{"formula": "Mg₂SiTe₄", "sg": "I4̄2m", "xc": "r2SCAN+SOC", "valence spin splitting [meV]": 49, "valence spin splitting coefficient α [eV Å]": 0.36, "conduction spin splitting [meV]": 0.00, "conduction spin splitting coefficient α [eV Å]": 0.07}
{"formula": "Sr₂LuPaO₆", "sg": "P2₁/c", "xc": "r2SCAN+SOC", "valence spin splitting [meV]": 0.00, "valence spin splitting coefficient α [eV Å]": 0.00, "conduction spin splitting [meV]": 0.00, "conduction spin splitting coefficient α [eV Å]": 0.00}
{"formula": "InRhCl₆", "sg": "C2", "xc": "r2SCAN+SOC", "valence spin splitting [meV]": 5, "conduction spin splitting [meV]": 1}
{"formula": "BaInAlTe₄", "sg": "P4/nbm", "xc": "r2SCAN+SOC", "valence spin splitting [meV]": 0.00, "valence spin splitting coefficient α [eV Å]": 0.00, "conduction spin splitting [meV]": 0.00, "conduction spin splitting coefficient α [eV Å]": 0.00}
{"formula": "Ba₂Cu₂O₃", "sg": "C2/m", "xc": "r2SCAN+SOC", "valence spin splitting [meV]": 0.00, "valence spin splitting coefficient α [eV Å]": 0.00, "conduction spin splitting [meV]": 0.00, "conduction spin splitting coefficient α [eV Å]": 0.00}
{"formula": "C5H4OS3", "sg": "P21/c", "xc": "r2SCAN+SOC", "valence spin splitting [meV]": 0.00, "valence spin splitting coefficient α [eV Å]": 0.00, "conduction spin splitting [meV]": 0.00, "conduction spin splitting coefficient α [eV Å]": 0.00}
{"formula": "Na2GeTeS4", "sg": "I-4", "xc": "r2SCAN+SOC", "valence spin splitting [meV]": 15, "valence spin splitting coefficient α [eV Å]": 0.11, "conduction spin splitting [meV]": 180}
{"formula": "C₁₀H₁₂S₄", "sg": "P1̄", "xc": "r2SCAN+SOC", "valence spin splitting [meV]": 0.00, "valence spin splitting coefficient α [eV Å]": 0.00, "conduction spin splitting [meV]": 0.00, "conduction spin splitting coefficient α [eV Å]": 0.00}
{"formula": "CsRb₃Bi₂O₅", "sg": "Cm", "xc": "r2SCAN+SOC", "valence spin splitting [meV]": 8, "valence spin splitting coefficient α [eV Å]": 0.06, "conduction spin splitting [meV]": 120}
{"formula": "Cs2Th(NO3)6", "sg": "P21/c", "xc": "r2SCAN+SOC", "valence spin splitting [meV]": 0.00, "valence spin splitting coefficient α [eV Å]": 0.00, "conduction spin splitting [meV]": 0.00, "conduction spin splitting coefficient α [eV Å]": 0.00}
{"formula": "SrBi(BF₄)F₆", "sg": "P2₁/c", "xc": "r2SCAN+SOC", "valence spin splitting [meV]": 0.00, "valence spin splitting coefficient α [eV Å]": 0.00, "conduction spin splitting [meV]": 0.00, "conduction spin splitting coefficient α [eV Å]": 0.00}
{"formula": "C₅H₁₂ClN₃O₂", "sg": "P2₁", "xc": "r2SCAN+SOC", "valence spin splitting [meV]": 0.00, "conduction spin splitting [meV]": 0.00}